Computed values

The etch step (*N)SiF3 + H2O(g) → *NH + SiF3(OH)(g) (H2O breaking the last Si-N back bond; once the site has reacted with 2 HF) on β-phase Si₃N₄ (0001) surface functionalized with fluorine at 6.0 atoms/nm² and NH at 6.0 groups/nm² (lateral cell size: 1.50 nm²) was studied in r2SCAN+rVV10, where its Si-O distance at the transition state (a bond that the reaction forms) equals 1.82 Å, its N-H distance at the transition state (a bond that the reaction forms) equals 1.25 Å, its O-H distance at the transition state (a bond that the reaction breaks) equals 1.29 Å, its Si-N distance at the transition state (a bond that the reaction breaks) equals 1.88 Å and its lower bound on the transition state's imaginary frequency equals 988 cm-1.
The etch step (*O)2SiF2 + H2O(g) → (*O)SiF2(OH) + *OH (H2O breaking the Si-O back bond; once the site has reacted with 1 HF) on low quartz SiO₂(101̄0) with 7.6 vicinal silanols per square nanometre (lateral cell size: 1.31 nm²) was studied in r2SCAN+rVV10, where its Si-O distance at the transition state (a bond that the reaction forms) equals 1.74 Å, its O-H distance at the transition state (a bond that the reaction forms) equals 1.22 Å, its O-H distance at the transition state (a bond that the reaction breaks) equals 1.22 Å, its Si-O distance at the transition state (a bond that the reaction breaks) equals 1.88 Å and its lower bound on the transition state's imaginary frequency equals 1143 cm-1.